Calculated properties

monoclinic Mo2W3Nb2(100) surface [C2/m], slab thickness = 9.9 Å
functional: MACE-MPA-0 (machine-learned potential)
surface formation energy: 2.9 J/m2